Calculated properties

| crystal | space group | system | method | remark | result |
|---|---|---|---|---|---|
| amorphous SiO₂ slab terminated with OH at an areal density of 4.1 nm⁻² | - | etch step (*O)2SiF2 + CH2F2(g) → (*O)SiF3 + *OCH2F (CH2F2 breaking the Si-O back bond; once the site has reacted with 1 HF), reacting Si: initial d(Si-F) = 1.57, 1.58 Å, d(Si-O) = 1.60, 1.61 Å, 1.61 Å bond broken, 1.45 nm² supercell | RPBE//r²SCAN+rVV10 | not checked against measurements; one patch of a glass that a learned potential made; one site of one small amorphous model; the surface is metastable, as it has a lower form | energy of adsorption before reaction (negative = favourable) -0.06 eV; reaction energy ΔE_r (product relative to isolated reactants) -0.04 eV; reaction energy at the most favourable site found (product relative to separated reactants) -0.12 eV |
| 4H-SiC | P6₃mc, no. 186 | Br replacing C, 4H phase, defect on the C h site, charge state +3, without free-carrier scattering, orientationally averaged | HSE06 (partly with r²SCAN force constants) + T-matrix and Boltzmann transport | the same calculation in r2SCAN missed its lab check on dopants that give free carriers; the defect's scattering is probably a little low; from a small supercell, whose images affect the defect strongly | defect concentration at which κ_latt(300 K) is 10% below its defect-free value 1.6e+18 cm⁻³; defect concentration at which κ_latt(300 K) is 50% below its defect-free value 4e+19 cm⁻³ |